Relaxed structures from a DFT study of the aqueous cleavage of the Sc-O bond of ScF2(H2O)-OSc(OH)2(H2O) (a cluster model of Sc2O3) by OH⁻; 3 further explicit waters, hydrolysis

They can include metastable forms and fragments. Learned potentials proposed many of the starting structures.

The products' complex (2 F, 13 H, 9 O and 2 Sc atoms, charge -1, singlet), relaxed in B3LYP-D4 in a continuum of water:
26
pbc="F F F"
O -0.723 0.153 -2.066
Sc -1.743 -0.883 -0.645
O -3.253 -1.59 -1.747
O -2.82 -2.105 0.998
O -0.142 -2.031 -0.139
Sc 2.273 1.429 0.653
O 0.306 1.12 1.687
F 3.013 0.931 2.409
F 2.23 3.372 0.935
O -1.978 0.77 0.504
O 2.039 -0.699 0.042
O 3.982 1.437 -0.401
O 0.956 1.837 -1.102
H -0.352 -0.291 -2.841
H -3.35 -1.303 -2.665
H 0.293 1.162 -1.498
H -3.778 -1.971 1.086
H -0.599 0.994 1.239
H 0.519 2.7 -1.131
H -2.695 0.829 1.15
H 2.606 -1.012 -0.677
H 1.17 -1.243 -0.012
H 0.304 0.557 2.475
H 4.428 0.622 -0.668
H -0.218 -2.739 0.515
H -2.469 -2.046 1.901
